a-SiO2 functionalized with OH at 4.1 groups/nm², O atom (in a molecule with no bond to the surface; bonded to C and Si; accepting an H bond from O) of intact adsorbed (3-aminopropyl)triethoxysilane, surface coverage 0.69 nm⁻² / PBEsol ΔSCF on r²SCAN+rVV10 geometries (remark: not checked against measurements; one small patch, and a learned potential made the glass; the surface is metastable, as it has a lower form) / core-level O 1s binding-energy shift (relative to O bonded to C and Si in gaseous APTES): 0.90 eV
TiN(001)/m-HfO2(010)/TiN(001) stack, O atom (bonded to 3 Hf at 1.99 to 2.15 Å; 2.6 Å from the defect's centre; 4.1 Å into the monoclinic HfO2(010) from the electrode's outer plane) at interstitial N (2.1 Å into the monoclinic HfO2(010) from the electrode's outer plane) in a stack / LAK ΔSCF on r²SCAN geometries (remark: atoms' shifts narrowly missed their lab check; one small model of the interface; the stack has a lower, rebuilt form; includes a wider rearrangement of the stack; atoms move off their sites) / XPS binding-energy shift of O 1s from the same atom's defect-free value: -0.99 eV
amorphous In-Ga-Zn oxide (In:Ga:Zn = 1:3:2), O atom (neighbours Zn at 1.93 Å (which has 4 O), Ga at 2.03 Å (5 O), In at 2.16 Å (6 O); 3.89 Å from the defect) at an O vacancy holding one H (charge -1; as H on metal; the missing O was bonded to 1 In, 1 Ga and 1 Zn; nearest metals Zn at 1.8 Å, In at 2.3 Å, Ga at 2.8 Å, Zn at 3.2 Å and Ga at 3.5 Å) / r²SCAN ΔSCF (remark: not checked against measurements; a learned potential made the glass; metals trap two of the electrons, and in HSE06 such forms are almost never as stable as charge +1; includes a lasting rearrangement of the glass; without the cell's charged background, about 0.2 eV higher per unit of positive charge) / O 1s binding energy relative to the average for oxygen in the defect-free film: -0.63 eV
β-Ga2O3, nitrogen at an interstitial site, charge -1, on the O site with 3 Ga at 1.84 to 1.94 Å, atom: O with 1 N at 1.44 Å and 2 Ga at 1.98 Å, part of the defect / HSE06 ΔSCF on r²SCAN geometries (remark: such values missed their lab check) / O 1s BE shift referenced to the mean over O sites in the pristine host: -0.35 eV